Computed values

crystal  system  functional  remark  result
F on the O site of an amorphous ZrO2 film stacked between Pt(111) electrodes  site coordinated to 1 Pt and 3 Zr, 2.4 Å from the electrode's surface plane at interface 1, 9.9×10¹³ cm⁻²  LAK  one site in one model; includes a wider rearrangement of the stack; run without spin; not checked against measurements  defect formation energy for electrons exchanged with the electrode Fermi level, with respect to F2 and O2 molecules -1.19 eV
interstitial H in a stack of amorphous SiO2 between TiN(001) electrodes with 1.7 more O per nm²  8.0 Å from the electrode's outer plane at interface 1, in the amorphous SiO2, 8.6×10¹³ per cm²  hybrid DFT (HSE06)  one site in one model; a lone defect's would differ; only one void was searched; not checked against measurements  defect formation energy at the electrode Fermi level, referenced to H2 molecules 1.71 eV
Cl on the O site of an amorphous Al2O3 film stacked between Mo(110) electrodes  site coordinated to 1 Al and 3 Mo, 1.8 Å from the electrode's surface plane at interface 1, 8.9×10¹³ cm⁻²  DFT (r2SCAN)  one site in one model; includes another atom's leaving its site; includes a wider rearrangement of the stack; not checked against measurements  defect formation energy for electrons exchanged with the electrode Fermi level, with respect to Cl2 and O2 molecules 3.28 eV
N on O's site in a stack of orthorhombic Hf0.5Zr0.5O2 between W(001) electrodes with 6.0 more O per nm²  site coordinated to 1 Hf and 2 W, 1.3 Å from the electrode's surface plane at interface 2, 7.5×10¹³ cm⁻²  DFT (PBEsol)  one site in one model; not checked against measurements  defect formation energy for electrons exchanged with the electrode Fermi level, with respect to N2 and O2 molecules 2.67 eV
interstitial H in a stack of orthorhombic Hf0.5Zr0.5O2 between TiN(111) electrodes with 5.6 more O per nm²  interface 1, 2.5 Å from the electrode's surface plane, 6.3×10¹³ /cm²  hybrid DFT (HSE06)  one site in one model; run without spin; not checked against measurements  defect formation energy at the electrode Fermi level, referenced to H2 molecules 0.15 eV
V_N in an a-SiO2 stack with TaN(001) electrodes on both sides and 4.0 excess O/nm²  electrode plane in contact with the oxide, interface 1, first shell of 5 Ta, defect coverage 8.0×10¹³ cm⁻²  DFT (PBEsol)  one site in one model; not checked against measurements  defect formation energy at the electrode Fermi level, referenced to N2 molecules 2.51 eV
O vacancy in an a-ZrO2 stack contacted on both sides by TiN(001) electrodes  7.9 angstrom from the electrode's outer atomic plane at interface no. 1, inside non-crystalline ZrO2, bonding partners 4 Zr, 8.6×10¹³ per square centimetre  DFT (r2SCAN)  one site in one model; only metastable here; includes a wider rearrangement of the stack; a lone defect's would differ; not checked against measurements  defect formation energy at the electrode Fermi level, referenced to O2 molecules 5.80 eV; energy change on transferring O from this site to an interstitial site within the gate metal (negative if favorable) 7.42 eV; energy to transfer this site's O onto an already vacant N site of the electrode (negative if energetically favourable) 1.18 eV
oxygen vacancy in an O-rich Mo(110)/m-HfO2(010)/Mo(110) stack (5.6 additional O per nm²)  site coordinated to 2 Hf and 1 Mo, 1.9 Å from the electrode's surface plane at interface 1, 9.4×10¹³ cm⁻²  hybrid DFT (HSE06)  one site in one model; not checked against measurements  defect formation energy at the electrode Fermi level, referenced to O2 molecules 4.67 eV; energy change on transferring O from this site to an interstitial site within the gate metal (negative if favorable) 4.16 eV; energy change on moving this site's O atom to the closer interface (negative if energetically favorable) 0.98 eV
Ru vacancy in a stack of amorphous HfO2 between Ru(0001) electrodes  4.2 Å deep in the electrode from interface 1, site with 12 Ru nearest neighbours, areal density 10.5×10¹³ cm⁻²  DFT (PBEsol)  one site in one model; not checked against measurements  formation energy at the electrode's Fermi level (against hcp Ru) 3.03 eV
O_N substitution in the TiN(111)/amorphous HfO2/TiN(111) sandwich containing 5.2 extra O per nm²  1.1 Å deep in the electrode from interface 1, site with 6 Ti nearest neighbours, areal density 8.6×10¹³ cm⁻²  hybrid DFT (HSE06)  one site in one model; run without spin; not checked against measurements  defect formation energy for electrons exchanged with the electrode Fermi level, with respect to O2 and N2 molecules -1.17 eV
F_i in the Mo(110)/a-SiO2/Mo(110) stack with 1.8 excess O per nm²  2.8 Å into the electrode, measured from interface 1, 8.9×10¹³/cm²  DFT (PBEsol)  one site in one model; includes a wider rearrangement of the stack; not checked against measurements  defect formation energy at the electrode Fermi level, referenced to F2 molecules 1.16 eV
substitutional F_O in the a-SiO2-based stack between Ru(0001) electrodes, O excess 1.1 nm⁻²  10.4 angstrom from the electrode's outer atomic plane at interface no. 1, inside non-crystalline SiO2, bonding partners 2 Si, 10.5×10¹³ per square centimetre  hybrid DFT (HSE06)  one site in one model; the defect moves or rebonds away from this site; a lone defect's would differ; includes a false magnetism of the electrode; far spins add noise; not checked against measurements  defect formation energy for electrons exchanged with the electrode Fermi level, with respect to F2 and O2 molecules 2.25 eV
interstitial O in a stack of amorphous Al2O3 sandwiched between TaN(001) electrodes  2.9 Å into the electrode, measured from interface 1, 8.0×10¹³/cm²  hybrid DFT (HSE06)  one site in one model; the defect moves or rebonds away from this site; includes a wider rearrangement of the stack; not checked against measurements  defect formation energy at the electrode Fermi level, referenced to O2 molecules -2.02 eV
H_i in the W(110)/a-HfO2/W(110) stack with 6.2 excess O per nm²  7.9 Å from the outermost electrode plane at interface 1, in a-HfO2, 8.8×10¹³ cm⁻²  DFT (r2SCAN)  one site in one model; includes a wider rearrangement of the stack; only one void was searched; not checked against measurements  defect formation energy at the electrode Fermi level, referenced to H2 molecules -0.69 eV
N on the O site of an amorphous Al2O3 film stacked between Ru(0001) electrodes  site coordinated to 2 Al and 1 Ru, 1.4 Å from the electrode's surface plane at interface 1, 10.5×10¹³ cm⁻²  DFT (r2SCAN)  one site in one model; the defect moves or rebonds away from this site; not checked against measurements  defect formation energy for electrons exchanged with the electrode Fermi level, with respect to N2 and O2 molecules 2.48 eV
interstitial O in a stack of amorphous HfO2 sandwiched between TaN(001) electrodes  interface 2, 1.9 Å from the electrode's surface plane, 8.0×10¹³ /cm²  DFT (PBEsol)  one site in one model; includes a wider rearrangement of the stack; not checked against measurements  defect formation energy at the electrode Fermi level, referenced to O2 molecules -4.37 eV
oxygen vacancy in TiN(001)/amorphous Al2O3/TiN(001) capacitor stack with 5.2 nm⁻² of additional oxygen  3.9 angstrom from the electrode's outer atomic plane at interface no. 1, inside non-crystalline Al2O3, bonding partners 3 Al, 8.6×10¹³ per square centimetre  LAK  one site in one model; not checked against measurements  defect formation energy at the electrode Fermi level, referenced to O2 molecules 4.56 eV; energy change on transferring O from this site to an interstitial site within the gate metal (negative if favorable) 6.27 eV; energy to transfer this site's O onto an already vacant N site of the electrode (negative if energetically favourable) -0.18 eV; energy change on moving this site's O atom to the closer interface (negative if energetically favorable) 1.96 eV
substitutional C_O in the a-SiO2-based stack between W(110) electrodes, O excess 1.8 nm⁻²  site coordinated to 1 Si and 2 W, 1.2 Å from the electrode's surface plane at interface 1, 8.8×10¹³ cm⁻²  hybrid DFT (HSE06)  one site in one model; not checked against measurements  formation energy E_form at the metal electrode's Fermi level (chemical potentials from graphite and the O2 molecule) 3.55 eV
interstitial O in a stack of amorphous HfO2 and amorphous SiO2 between TiN(001) electrodes with 1.7 more O per nm²  3.2 Å inside the electrode from interface 1 (with the amorphous HfO2), 8.6×10¹³ per cm²  LAK  one site in one model; not checked against measurements  defect formation energy at the electrode Fermi level, referenced to O2 molecules 1.74 eV
an O vacancy in a stack of amorphous HfO2 between Pt(111) electrodes  5.2 Å from the electrode's outer plane at interface 2, in the amorphous HfO2, at a site bonded to 4 Hf, 9.9×10¹³ per cm²  LAK  one site in one model; a lone defect's would differ; run without spin; not checked against measurements  defect formation energy at the electrode Fermi level, referenced to O2 molecules 1.65 eV; energy change on transferring O from this site to an interstitial site within the gate metal (negative if favorable) 2.62 eV; energy change on moving this site's O atom to the closer interface (negative if energetically favorable) 0.19 eV
N on the O site of an amorphous Al2O3 film stacked between W(110) electrodes  site coordinated to 1 Al and 3 W, 1.4 Å from the electrode's surface plane at interface 1, 8.8×10¹³ cm⁻²  LAK  one site in one model; not checked against measurements  defect formation energy for electrons exchanged with the electrode Fermi level, with respect to N2 and O2 molecules 2.18 eV
V_O in a monoclinic-HfO2(001) stack between TaC(001) electrodes  interface #1, 6.3 Å from the electrode's outermost atomic layer, in the monoclinic phase of HfO2, CN = 3 (Hf), 7.5×10¹³/cm²  hybrid DFT (HSE06)  one site in one model; not checked against measurements  defect formation energy at the electrode Fermi level, referenced to O2 molecules 6.18 eV; energy change on transferring O from this site to an interstitial site within the gate metal (negative if favorable) 7.67 eV; energy to transfer this site's O onto an already vacant C site of the electrode (negative if energetically favourable) 3.89 eV; energy change on moving this site's O atom to the closer interface (negative if energetically favorable) 2.57 eV
O_N substitution in the TiN(001)/amorphous Ta2O5/TiN(001) sandwich containing 5.2 extra O per nm²  electrode plane in contact with the oxide, interface 1, first shell of 5 Ti, defect coverage 8.6×10¹³ cm⁻²  DFT (PBEsol)  one site in one model; not checked against measurements  defect formation energy for electrons exchanged with the electrode Fermi level, with respect to O2 and N2 molecules -2.55 eV